First-principles data

With PBEsol+DMFT, we obtain for AlB2-type chromium diboride (P6/mmm, hexagonal) (applied [1-100]–[11-20] shear of +0.75%) a largest persistent d-electron local moment in the paramagnet of 1.063 Bohr magnetons, a maximum short-time (τ = 0) d-shell moment of 2.145 Bohr magnetons and a quasiparticle mass enhancement of 2.610.
With PBEsol+DMFT, we obtain for Na2RuCl6 (R-3, rhombohedral) a largest persistent d-electron local moment in the paramagnet of 1.792 Bohr magnetons and a maximum short-time (τ = 0) d-shell moment of 2.166 Bohr magnetons.
With PBEsol+DMFT, we obtain for NbMoNiAl (F-43m, cubic) a largest persistent d-electron local moment in the paramagnet of 0.087 Bohr magnetons, a maximum short-time (τ = 0) d-shell moment of 1.692 Bohr magnetons and a quasiparticle mass enhancement of 1.196.
Calculations on FeIr3 (P4/mmm, tetragonal) with PBEsol+DMFT yield a largest persistent d-electron local moment in the paramagnet of 0.800 Bohr magnetons, a maximum short-time (τ = 0) d-shell moment of 2.037 Bohr magnetons and a quasiparticle mass enhancement of 1.396.
Calculations on Ta4CoSi (I422, tetragonal) with PBEsol+DMFT yield a largest persistent d-electron local moment in the paramagnet of 0.142 Bohr magnetons, a maximum short-time (τ = 0) d-shell moment of 1.468 Bohr magnetons and a quasiparticle mass enhancement of 1.068.
Calculations on ZrWCoSi2 (I-4m2) (-3% biaxial strain in the (110) plane) with PBEsol+DMFT yield a largest persistent d-electron local moment in the paramagnet of 0.494 Bohr magnetons, a maximum short-time (τ = 0) d-shell moment of 1.480 Bohr magnetons and a quasiparticle mass enhancement of 1.412.
Calculations on W2Ru3Ir3 (P-6m2, hexagonal) with PBEsol+DMFT yield a largest persistent d-electron local moment in the paramagnet of 0.059 Bohr magnetons, a maximum short-time (τ = 0) d-shell moment of 1.530 Bohr magnetons and a quasiparticle mass enhancement of 1.079.
Calculations on VZnSe2 (P-4m2) with PBEsol+DMFT yield a largest persistent d-electron local moment in the paramagnet of 2.821 Bohr magnetons and a maximum short-time (τ = 0) d-shell moment of 3.059 Bohr magnetons.
With PBEsol+DMFT, we obtain for Heusler Co2FeSn a largest persistent d-electron local moment in the paramagnet of 2.642 Bohr magnetons and a maximum short-time (τ = 0) d-shell moment of 2.810 Bohr magnetons.
Calculations on HfTiO (P3m1, trigonal) with PBEsol+DMFT yield a largest persistent d-electron local moment in the paramagnet of 0.091 Bohr magnetons, a maximum short-time (τ = 0) d-shell moment of 1.535 Bohr magnetons and a quasiparticle mass enhancement of 1.137.
Calculations on rutile ruthenium dioxide ([100] axis strained uniaxially by +1%) with PBEsol+DMFT yield a largest persistent d-electron local moment in the paramagnet of 0.678 Bohr magnetons, a maximum short-time (τ = 0) d-shell moment of 1.668 Bohr magnetons and a quasiparticle mass enhancement of 1.711.
Calculations on HfCo5 (Cmmm, orthorhombic) with PBEsol+DMFT yield a largest persistent d-electron local moment in the paramagnet of 0.654 Bohr magnetons, a maximum short-time (τ = 0) d-shell moment of 1.568 Bohr magnetons and a quasiparticle mass enhancement of 1.995.
Calculations on FeAl (Imma) (at 4 GPa) with PBEsol+DMFT (remark: doubtful: the cells may differ in a second way, such as a distortion that only some of them made, so their differences needn't come from the stated change) yield a largest persistent d-electron local moment in the paramagnet of 1.011 Bohr magnetons, a maximum short-time (τ = 0) d-shell moment of 1.933 Bohr magnetons and a quasiparticle mass enhancement of 2.678.
With PBEsol+DMFT, we obtain for TiNiP (P6_3/mmc, hexagonal) a largest persistent d-electron local moment in the paramagnet of 0.149 Bohr magnetons, a maximum short-time (τ = 0) d-shell moment of 1.594 Bohr magnetons and a quasiparticle mass enhancement of 1.209.
Calculations on SrCuNiP2 (I-4m2, tetragonal) with PBEsol+DMFT yield a largest persistent d-electron local moment in the paramagnet of 0.071 Bohr magnetons, a maximum short-time (τ = 0) d-shell moment of 0.954 Bohr magnetons and a quasiparticle mass enhancement of 1.198.
Calculations on B2 MnPd (+1.2% (001) biaxial strain) with PBEsol+DMFT (remark: not the ground state) yield a largest persistent d-electron local moment in the paramagnet of 3.973 Bohr magnetons and a maximum short-time (τ = 0) d-shell moment of 4.050 Bohr magnetons.
With PBEsol+DMFT, we obtain for MgNiCuSn (F-43m, cubic) a largest persistent d-electron local moment in the paramagnet of 0.035 Bohr magnetons, a maximum short-time (τ = 0) d-shell moment of 0.866 Bohr magnetons and a quasiparticle mass enhancement of 1.115.
Calculations on ZrTi2S3H3Br3 (Cm, monoclinic) with PBEsol+DMFT yield a largest persistent d-electron local moment in the paramagnet of 0.075 Bohr magnetons and a maximum short-time (τ = 0) d-shell moment of 1.497 Bohr magnetons.
Calculations on ZrTi2N3 (R32, rhombohedral) with PBEsol+DMFT yield a largest persistent d-electron local moment in the paramagnet of 0.113 Bohr magnetons, a maximum short-time (τ = 0) d-shell moment of 1.470 Bohr magnetons and a quasiparticle mass enhancement of 1.135.
With PBEsol+DMFT, we obtain for Mg2Rh4ZnSi (P4/mmm, tetragonal) a largest persistent d-electron local moment in the paramagnet of 0.040 Bohr magnetons, a maximum short-time (τ = 0) d-shell moment of 1.060 Bohr magnetons and a quasiparticle mass enhancement of 1.100.
Calculations on BaRhPO6 (P312, trigonal) with PBEsol+DMFT yield a largest persistent d-electron local moment in the paramagnet of 1.245 Bohr magnetons and a maximum short-time (τ = 0) d-shell moment of 1.789 Bohr magnetons.
Calculations on SrSc2TiO6 (P-3m1, trigonal) with PBEsol+DMFT yield a largest persistent d-electron local moment in the paramagnet of 0.000 Bohr magnetons and a maximum short-time (τ = 0) d-shell moment of 1.146 Bohr magnetons.
With PBEsol+DMFT, we obtain for trichromium silicide (Cr3Si) (Fm-3m, cubic) ([001] axis strained uniaxially by +0.8%) a largest persistent d-electron local moment in the paramagnet of 0.651 Bohr magnetons, a maximum short-time (τ = 0) d-shell moment of 2.115 Bohr magnetons and a quasiparticle mass enhancement of 1.653.
With PBEsol+DMFT, we obtain for Mo2SnN (R3m, rhombohedral) a largest persistent d-electron local moment in the paramagnet of 0.160 Bohr magnetons, a maximum short-time (τ = 0) d-shell moment of 1.783 Bohr magnetons and a quasiparticle mass enhancement of 1.145.
With PBEsol+DMFT, we obtain for Ti3Te2Se (R32, rhombohedral) a largest persistent d-electron local moment in the paramagnet of 0.111 Bohr magnetons, a maximum short-time (τ = 0) d-shell moment of 1.677 Bohr magnetons and a quasiparticle mass enhancement of 1.262.
Calculations on Ta2Ru3VN6 (P-6m2, hexagonal) with PBEsol+DMFT yield a largest persistent d-electron local moment in the paramagnet of 0.239 Bohr magnetons, a maximum short-time (τ = 0) d-shell moment of 1.690 Bohr magnetons and a quasiparticle mass enhancement of 1.169.
Calculations on ScTiFe3Re (R3m) with PBEsol+DMFT (remark: not the ground state) yield a largest persistent d-electron local moment in the paramagnet of 0.902 Bohr magnetons, a maximum short-time (τ = 0) d-shell moment of 2.010 Bohr magnetons and a quasiparticle mass enhancement of 2.013.
Calculations on MoPt2 (Immm, orthorhombic) (-1.6% (100) biaxial strain) with PBEsol+DMFT yield a largest persistent d-electron local moment in the paramagnet of 0.125 Bohr magnetons, a maximum short-time (τ = 0) d-shell moment of 1.788 Bohr magnetons and a quasiparticle mass enhancement of 1.081.
Calculations on NiGe (P4/nmm) with PBEsol+DMFT yield a largest persistent d-electron local moment in the paramagnet of 0.027 Bohr magnetons, a maximum short-time (τ = 0) d-shell moment of 0.979 Bohr magnetons and a quasiparticle mass enhancement of 1.163.
Calculations on Zn2Mn2S3Te (Pm, monoclinic) with PBEsol+DMFT yield a largest persistent d-electron local moment in the paramagnet of 4.746 Bohr magnetons and a maximum short-time (τ = 0) d-shell moment of 4.773 Bohr magnetons.
Calculations on HfVCS (P-6m2, hexagonal) with PBEsol+DMFT yield a largest persistent d-electron local moment in the paramagnet of 0.347 Bohr magnetons, a maximum short-time (τ = 0) d-shell moment of 1.857 Bohr magnetons and a quasiparticle mass enhancement of 1.331.
Calculations on V2W (P-3m1, trigonal) with PBEsol+DMFT yield a largest persistent d-electron local moment in the paramagnet of 0.266 Bohr magnetons, a maximum short-time (τ = 0) d-shell moment of 1.864 Bohr magnetons and a quasiparticle mass enhancement of 1.268.